DFT results

an isolated Au adatom on Cu(100) under 3% biaxial tensile strain was studied in transition-state theory on r2SCAN+rVV10 (remark: not checked against measurements; the prefactor is assumed, and may be tenfold off), where its rate per path of exchange with a surface atom (25 °C) equals 6.8 s⁻¹, its rate per path of exchange with a surface atom (100 °C) equals 1400 s⁻¹, its rate per path of exchange with a surface atom (250 °C) equals 600000 s⁻¹ and its rate per path of exchange with a surface atom (400 °C) equals 1.7e+07 s⁻¹.